Simulation summary

compound, space group, theory, volume per atom [Å^3/atom]
LaTeI, R-3m, r2SCAN+D4, 41.7
Ge4TeSe3, Pm, r2SCAN+rVV10, 24.6